Calculated properties

r²SCAN predicts that calcium gold antimonide (Ca2Au6Sb) in P-3m1, #164 has a unit cell dimension a of 6.432 Å, a unit-cell parameter c of 5.473 Å, a density of 11.72 g/cm^3, a ⟨dNN⟩ of 2.853 Å and a minimum distance between any two atoms of 2.766 Å.
r²SCAN gives Ni on the Zn site in Ca-Zn-Ga compound CaZn2Ga3 in P6/mmm, #191 (1 out of 12) a unit cell dimension a of 5.562 Å, a unit-cell parameter c of 4.097 Å, a mean dopant–neighbour distance over the 6 closest atoms of 2.508 Å and a ΔV_atom/V_atom of -1.613 %.
PBEsol predicts that La on the Ba site (site 2 of 2) in barium niobium iron oxide (Ba3NbFe2O9) in P-3m1, #164 (doped with 16.7% lanthanum) has a unit cell dimension a of 5.574 Å, a unit-cell parameter c of 6.864 Å, a mean dopant–neighbour distance over the 12 closest atoms of 2.742 Å and a ΔV_atom/V_atom of -0.857 %.
r²SCAN gives B on the P site (site 2 of 2) in orthorhombic CdP2 (1 out of 16) a unit cell dimension a of 9.766 Å, a b of 5.380 Å, a unit-cell parameter c of 5.214 Å, a mean dopant–neighbour distance over the 2 closest atoms of 1.884 Å and a ΔV_atom/V_atom of -2.528 %.
r²SCAN gives Pd on the P site (site 1 of 4) in beta-ZnP2 in P21/c, #14 (1 out of 32) a unit cell dimension a of 8.814 Å, a b of 7.318 Å, a unit-cell parameter c of 7.493 Å, a mean dopant–neighbour distance over the 4 closest atoms of 2.394 Å and a ΔV_atom/V_atom of 0.274 %.
PBEsol predicts that tantalum vanadium oxide (TaVO5) in P4/nmm, #129 has a unit cell dimension a of 6.814 Å and a unit-cell parameter c of 3.967 Å.
r2SCAN+D3(BJ) predicts that ordered W0.4Mo0.6S1.2Se0.8 in Cm, #8 has a unit cell dimension a of 15.78 Å, a b of 3.223 Å and a unit-cell parameter c of 11.20 Å.
PBEsol gives the Ba-Sr-Ir-Ga compound BaSrIrGa in Cm, #8 a unit cell dimension a of 7.524 Å, a b of 4.344 Å, a unit-cell parameter c of 8.583 Å, a density of 6.025 g/cm^3, a ⟨dNN⟩ of 2.867 Å and an average distance between Ga and its 3 nearest neighbours of 2.508 Å.
HSE06 gives As on the S site (site 2 of 3) in AlPS3Se in P1, #1 (1 out of 18) a unit cell dimension a of 5.672 Å, a b of 5.806 Å, a unit-cell parameter c of 5.973 Å, a mean dopant–neighbour distance over the 2 closest atoms of 2.382 Å and a ΔV_atom/V_atom of 0.745 %.
r²SCAN gives Te on the Sb site (site 1 of 2) in ordered ZnSnAs0.5Sb1.5 in C2, #5 (1 out of 12) a unit cell dimension a of 13.86 Å, a b of 6.241 Å, a unit-cell parameter c of 6.237 Å, a mean dopant–neighbour distance over the 4 closest atoms of 2.849 Å and a ΔV_atom/V_atom of 1.108 %.
HSE06 gives chalcopyrite ZnGeP2 in I-42d a unit cell dimension a of 5.474 Å and a unit-cell parameter c of 10.74 Å. Measurements on it find a = 5.465, c = 10.771 Å (chalcopyrite, 298 K).
HSE06 predicts that ordered Hg0.5Zn0.5Se in Cm, #8 has a unit cell dimension a of 13.89 Å, a b of 4.181 Å, a unit-cell parameter c of 7.292 Å, a density of 6.743 g/cm^3, a ⟨dNN⟩ of 2.521 Å and an angle β between the conventional lattice vectors a and c of 99.68 degrees.
r²SCAN gives the Zr-Ta compound ZrTa2 in Fd-3m, #227 a unit cell dimension a of 7.851 Å.
r²SCAN gives In on the Bi site in Bi2O2Te in I4/mmm, #139 (doped with 10% indium) a unit cell dimension a of 3.967 Å, a unit-cell parameter c of 12.75 Å, a mean dopant–neighbour distance over the 4 closest atoms of 2.265 Å and a ΔV_atom/V_atom of -1.401 %.
r²SCAN gives the Ti-Ru-Ni-Al compound Ti2RuNi2Al5 in P4/mmm, #123 a unit cell dimension a of 2.906 Å, a unit-cell parameter c of 16.43 Å, a density of 5.377 g/cm^3, a ⟨dNN⟩ of 2.595 Å and a minimum distance between any two atoms of 2.484 Å.
HSE06 gives FeB2O4 in C2/c, #15 (remark: not the ground state) a unit cell dimension a of 9.515 Å, a b of 5.627 Å and a unit-cell parameter c of 4.435 Å.
r²SCAN gives As on the Sn site in iridium tin selenide (IrSnSe) in P21/c, #14 (1 out of 12) a unit cell dimension a of 6.419 Å, a b of 6.349 Å, a unit-cell parameter c of 6.452 Å, a mean dopant–neighbour distance over the 4 closest atoms of 2.567 Å and a ΔV_atom/V_atom of -0.702 %.
r²SCAN gives Hf2Zr4CN5 in Pmmm, #47 a unit cell dimension a of 3.247 Å, a b of 4.576 Å and a unit-cell parameter c of 9.755 Å.
r²SCAN predicts that F on the O site in infinite-layer BaCuO2 (1 out of 16) has a unit cell dimension a of 3.996 Å, a unit-cell parameter c of 3.807 Å, a mean dopant–neighbour distance over the 2 closest atoms of 2.142 Å and a ΔV_atom/V_atom of 0.845 %.
r²SCAN predicts that ordered Sr2Sb0.5As0.5 in P4/mmm, #123 has a unit cell dimension a of 5.385 Å and a unit-cell parameter c of 7.662 Å.
r²SCAN predicts that calcium nickel aluminum silicide (Ca2Ni4AlSi3) in P-4m2, #115 has a unit cell dimension a of 3.968 Å and a unit-cell parameter c of 9.700 Å.
PBEsol predicts that the Sr-Cu compound SrCu in C2/m, #12 has a unit cell dimension a of 7.366 Å, a b of 4.249 Å, a unit-cell parameter c of 7.973 Å, a density of 4.225 g/cm^3, a ⟨dNN⟩ of 2.794 Å and an average distance between Cu and its 3 nearest neighbours of 2.454 Å.
r²SCAN gives Cd on the In site in La-Pd-In compound LaPd9In2 in P4/mmm, #123 (1 out of 4) a unit cell dimension a of 4.105 Å, a unit-cell parameter c of 12.01 Å, a mean dopant–neighbour distance over the 12 closest atoms of 2.850 Å and a ΔV_atom/V_atom of -0.062 %.
r²SCAN gives W on the Mn site in a sheet of magnesium manganese oxide (MgMn2O8) (1 out of 6) a unit cell dimension a of 5.564 Å, a thickness d from the bottommost to the topmost atom of 6.817 Å, a mean dopant–neighbour distance over the 4 closest atoms of 1.776 Å and a per-atom area change ΔA/A0 of 1.880 %.